Calculations on interstitial hydrogen close to the interface of m-HfO2(001) with amorphous SiO2 (0.5 Å into the amorphous SiO2 from interface 1, bonded to 1 O at charge +1, bonded to 2 Hf at charge -1, Fermi level at the VBM of monoclinic HfO2, against H2 molecules) with HISS (remark: one site in one model; the H stays a proton, with its electrons on the stack's own atoms; not checked against measurements) yield a ΔH_f (q = 0) of 1.64 eV.

With rev-vdW-DF2, we obtain for SiClOH surface species on an WSi2(112) slab (tetragonal, Si-terminated) (remark: this method missed its lab check) a formation energy w.r.t. H2O(g) + SiH4(g) + HCl(g) + H2(g) of -2.34 eV.

With r2SCAN meta-GGA, we obtain for a-InGaZnO (In:Ga:Zn = 5:1:6) with one O atom replaced by F (O site, original bond lengths Ga–O 1.90 Å, Zn–O 1.97 and 2.12 Å, In–O 2.11 Å, E_F at the CBM, referenced to ½F2 and ½O2) (remark: a learned potential made the glass; not checked against measurements; one site in one model) a charged-state formation energy (q = +1) of -1.50 eV.

With RPBE//rev-vdW-DF2, we obtain for CH2C adsorbed on the (110) facet of Al3Ti with Al as the terminating layer (remark: the same calculation in rev-vdW-DF2 missed its lab check) a reaction energy of formation from gaseous CH4 and gaseous H2 of 3.01 eV.